First-principles data

Compound, Symmetry, Theory, Result
columbite nickel niobate, -, r2SCAN+U, electron effective mass along a 1.8 m₀; effective mass of electrons along the crystallographic b axis 3.3 m₀; electron effective mass along c 3.5 m₀
Ga1 N2 S1 Zr4, P-6m2, DFT-r2SCAN, average Ga Bader charge -1.17 e; average Zr Bader charge 1.65 e; average N Bader charge -1.99 e; average S Bader charge -1.47 e
C20H14O2, P-1, r2SCAN+rVV10 shifted to the HSE06 gap, long-wavelength index of refraction 1.86; ion-clamped dielectric constant 3.45; refractive index at 589 nm 1.92; static electronic birefringence 0.427; Δn at 589 nm 0.494; νd 17
jarosite-type RbFe3(SeO4)2(OH)6, -, r2SCAN+U shifted to the HSE06 gap, long-wavelength index of refraction 1.80; ion-clamped dielectric constant 3.26; refractive index at 589 nm 1.85; static electronic birefringence 0.043; Δn at 589 nm 0.058; νd 23